Calculated properties

MgTe (F-43m), -1% uniaxial strain along [001] by DFT (LDA) => energy relative to the unstrained cell 0.232 meV/atom, uniaxial stress, positive in tension -0.221 GPa
Cu4Zn2Si2Se5S3 (P1), +6.75% shear strain between [001] and [100] by CHGNet 0.3.0 (machine-learned potential) => energy relative to the unstrained cell 2.451 meV/atom, shear stress 0.566 GPa
Cs2HfCl4Br2 (C2/m), (100) plane strained biaxially by +3% by DFT-r2SCAN => energy relative to the unstrained cell 3.700 meV/atom, mean in-plane stress, positive in tension 0.515 GPa
Mg2SiO4 (P-3m1), +2.4% uniaxial strain along [1-100] by DFT-r2SCAN => energy relative to the unstrained cell 2.441 meV/atom, uniaxial stress, positive in tension 3.000 GPa
wurtzite CdSe (P63mc), +1% biaxial strain in the (10-10) plane by PET-OMat-S (machine-learned potential) => energy relative to the unstrained cell 1.261 meV/atom, mean in-plane stress, positive in tension 0.665 GPa
In4AlP4Sb (Imm2), +1.5% uniaxial strain along [010] by PET-OMAD-S (machine-learned potential) => energy relative to the unstrained cell 1.295 meV/atom, uniaxial stress, positive in tension 1.067 GPa
AgF2H (P63/mmc), +1.5% shear strain between [1-100] and [0001] by r²SCAN+D3(BJ) => energy relative to the unstrained cell 0.010 meV/atom, shear stress 0.018 GPa
Mg5S4Te (I-4m2), (001) plane strained biaxially by +1.5% by SevenNet-0 (machine-learned potential) => energy relative to the unstrained cell 1.730 meV/atom, mean in-plane stress, positive in tension 0.719 GPa
Mg2CdZn3Te6 (P3m1), (0001) plane strained biaxially by +2.4% by DFT-PBEsol => energy relative to the unstrained cell 8.321 meV/atom, mean in-plane stress, positive in tension 1.761 GPa
Mg2Cd3Te5 (I-4m2), +0.8% [100] uniaxial strain by DFT-r2SCAN => energy relative to the unstrained cell 0.271 meV/atom, uniaxial stress, positive in tension 0.311 GPa
Ag2CdGeSeTe3 (Cm), -1% [100] uniaxial strain by vdW-DF-C09 => energy relative to the unstrained cell 0.250 meV/atom, uniaxial stress, positive in tension -0.281 GPa
Sr3Al2As3P (C2), +1.2% [100] uniaxial strain by BEEF-vdW => energy relative to the unstrained cell 0.804 meV/atom, uniaxial stress, positive in tension 0.815 GPa
Sc2InN3 (P-3m1), -3.6% biaxial strain in (0001), no Poisson relaxation by DFT-r2SCAN => energy relative to the unstrained cell 55.84 meV/atom, mean in-plane stress, positive in tension -22.14 GPa
3R-MoSe2, +0.75% [11-20] uniaxial strain by rev-vdW-DF2 => energy relative to the unstrained cell 0.524 meV/atom, uniaxial stress, positive in tension 1.174 GPa
Cu3Sn (P6_3/mmc), strained +0.75% in shear between [1-100] and [11-20] by PET-OMAD-S (machine-learned potential) => energy relative to the unstrained cell -0.013 meV/atom, shear stress 0.041 GPa
CsYIn2I4Br2 (P1), +2% uniaxial deformation along [001], cell otherwise fixed by PET-OMat-S (machine-learned potential) => energy relative to the unstrained cell 0.753 meV/atom, uniaxial stress, positive in tension 0.243 GPa